Calculated properties

ligand redistribution HfF4(g) + TiCl4(g) → HfClF3(g) + TiCl3F(g) by collision-limit rate theory on PW6B95-D3(BJ)//ωB97X-D3(BJ) (remark: not checked against measurements; no saddle was found, and the real rate may be far lower) => upper-bound log₁₀[k∞(100 °C)/(cm³ molec⁻¹ s⁻¹)] -9.7, upper-bound log₁₀[k∞(200 °C)/(cm³ molec⁻¹ s⁻¹)] -9.6, upper-bound log₁₀[k∞(300 °C)/(cm³ molec⁻¹ s⁻¹)] -9.6, upper-bound log₁₀[k∞(400 °C)/(cm³ molec⁻¹ s⁻¹)] -9.6
the gas-phase ligand exchange WO2Cl2 + BH3 → WH(O)2Cl + BH2Cl by collision-limit rate theory on PBE0-D3(BJ)//ωB97X-D3(BJ) (remark: not checked against measurements; no saddle was found, and the real rate may be far lower) => upper-bound log₁₀[k∞(100 °C)/(cm³ molec⁻¹ s⁻¹)] -12.1, upper-bound log₁₀[k∞(200 °C)/(cm³ molec⁻¹ s⁻¹)] -11.3, upper-bound log₁₀[k∞(300 °C)/(cm³ molec⁻¹ s⁻¹)] -10.7, upper-bound log₁₀[k∞(400 °C)/(cm³ molec⁻¹ s⁻¹)] -10.3